Simulation summary

crystal; symmetry; method; result
Sc4Co3Ga; P4/mmm; r2SCAN; "states at the Fermi level per eV per atom of its element (Sc 3d) 0.51; states at the Fermi level per eV per atom of its element (Co 3d) 0.28; states at the Fermi level per eV per atom of its element (Ga 4s) 0.014; states at the Fermi level per eV per atom of its element (Ga 4p) 0.39"
lead bromochloride; Pnma; r2SCAN+rVV10; "field gradient Vzz (Cl) -3.38 ×10²¹ V/m²; field gradient's asymmetry (Cl) 0.28; quadrupole coupling size (Cl) 6.68 MHz; highest NQR line (Cl) 3.38 MHz"
Sr3PdPt6B2; R-3m; r2SCAN; states at the Fermi level 0.17 per eV per atom
KFe(NO3)(PO4); P-1; r2SCAN+U; "nearest neighbours (N–O) 1.23 Å; nearest neighbours (P–O) 1.54 Å; nearest neighbours (Fe–O) 1.93 Å; nearest neighbours (K–O) 2.82 Å"
CsCuRhBr6; C2; r2SCAN+rVV10; energy of formation -0.79 eV per atom
Ni7SnP2; I4/mmm; r2SCAN; "width of hyperbolic range 0.00 eV; mean interband ε2 from 800 to 2500 nm 39"
Ag2CdSnSe3S; Cm; r2SCAN+rVV10 shifted to the HSE06 gap; "theoretical onset above band gap 0.04 eV; onset of direct absorption at 10 per μm 2.10 eV; direct absorption at 589 nm 10 per μm; efficiency of an ideal solar cell 0.5 μm thick by direct absorption 25.5 %"
NiIr3; C2/m; r2SCAN; energy of formation 0.01 eV per atom